DFT results

When ScBi₃Se₆ (P2₁/m) is calculated with PET-OMAD-S (machine-learned potential), the lowest optical phonon at the zone centre (negative if imaginary) is 17.82 cm⁻¹.
When a Ga atom occupying a Sn lattice site (GaSn) in PbSnS₂ (R-3m) (1 in 8) is calculated with LDA (remark: doubtful: it includes the strain energy of another functional's geometry), the substitution energy is 0.4 eV.
When a (110) film of RaTe (about 13 Å thick, with Sr for the outermost Ra) is calculated with r2SCAN, the ionization potential is 4.4 eV.
We ran r2SCAN on La6GeTe3S2 (C2/m) and found that its lattice constant a is 7.571 Å, its lattice constant b is 13.11 Å, its lattice constant c is 7.854 Å, its density is 6.087 g/cm³, its mean distance to the nearest neighbour is 3.066 Å and its β of the conventional cell is 108.7 °.